Calculated properties

[PBEsol] alpha-RuP4 (010) surface, film 9.3 angstroms in thickness: conduction band minimum below the vacuum level = 4.93 eV
[LDA] zinc hafnium tin oxide Zn4HfSnO8 [P2/m], neutral oxygen monovacancy (next to 2 Hf and 2 Zn), 28-atom cell, μi = μi(pure element) (remark: doubtful: it includes the strain energy of another functional's geometry): formation enthalpy = 5.99 eV
[r2SCAN] calcium copper oxide Ca2CuO3 [Immm], substitutional aluminum impurity at the copper site, site fraction 1/5: N(E) within ~0.4 eV of EF = 0.150 states/eV per atom
[HSE06] Ca3AsP2 [P-62m], neutral calcium antisite on the arsenic site, supercell size: 36 atoms (remark: doubtful): net spin magnetic moment per cell = 0.000 μ_B, maximum local spin moment = 0.000 μ_B
[TM] monoclinic WP2, substitutional strontium impurity at the tungsten site, site fraction 1/12: N(E) within ~0.4 eV of EF = 0.342 states/eV per atom
[PBEsol] Ca4AlSn3 [I4/mcm]: cell volume per atom = 26.9 Å3/atom
[HISS] Ba2PtAuAl4 intermetallic [Amm2], (010) slab, film 10.7 angstroms in thickness: electron work function = 3.82 eV
[MS1] BaPtZn intermetallic [P-6m2], (11-20) slab, film 17.5 angstroms in thickness: N(E) within ~0.2 eV of EF = 0.361 states/eV per atom
[HSE06] W6Mo intermetallic [I4/mmm], (100) slab, film 6.3 angstroms in thickness (remark: doubtful: it includes the strain energy of another functional's geometry): specific surface energy = 4.39 J/m2
[PET-OMat-S (machine-learned potential)] niobium cobalt phosphide NbCoP [P-62m] (remark: without LO-TO splitting): ω_max(Γ) = 392 cm⁻¹
[HSE06] ordered Mg0.5Cd0.25Hg0.25Te [I-4]: calculated maximum bandgap in the neighbourhood of the Fermi energy = 1.971 eV, calculated energy gap between occupied and unoccupied states = 1.971 eV
[LDA] scandium selenide Sc2Se, (100) thin film, thickness ≈ 7 Å: electron work function = 3.68 eV
[MACE-MPA-0 (machine-learned potential)] Cr2NiB2 [Immm], (100) surface, 10.6 Å film: specific surface energy = 3.47 J/m2
[r2SCAN] tin germanide Sn5Ge9 [Imm2], substitutional silicon impurity at the germanium site (site 7 of 9), site fraction 1/18: a-axis lattice constant = 4.229 Å, lattice parameter b = 4.238 Å, c-axis lattice parameter = 42.14 Å, ⟨dNN⟩ (dopant site, 4-fold coordination) = 2.596 Å, per-atom volume change ΔV/V0 = -0.417 %
[r2SCAN] Zr8C3N2 (110) surface [C2/m], film 5.6 angstroms in thickness: mean nearest-neighbour (NN) spacing = 2.192 Å, film thickness t from the outermost nuclear positions = 4.006 Å, minimum nearest-neighbour distance = 2.124 Å
[r2SCAN] akimotoite (MgSiO3) [R-3], Ta substituting for Mg, 1 in 8 (remark: doubtful): substitutional energy = 6.34 eV